| crystal | symmetry | theory | result |
|---|---|---|---|
| AlCu₂TeSe₂ | Cmc2₁ | DFT (r2SCAN) | Cu 3d orbital occupancy per atom 9.7; Cu 3d-band center vs. E_F (occupied states) -2.10 eV; Al 3p orbital occupancy per atom 1.8; Te 5s orbital occupancy per atom 1.7; Te 5s-band center vs. E_F (occupied states) -11.45 eV; Te 5p orbital occupancy per atom 4.5 |
| ZnRu₄Zr₅ | P4/mmm | DFT (r2SCAN) | Zr 4d orbital occupancy per atom 3.0; Zr 4d-band center vs. E_F (occupied states) -2.70 eV; Ru 4d orbital occupancy per atom 7.4; Ru 4d-band center vs. E_F (occupied states) -2.79 eV; Zn 3d orbital occupancy per atom 9.9; Zn 3d-band center vs. E_F (occupied states) -7.43 eV |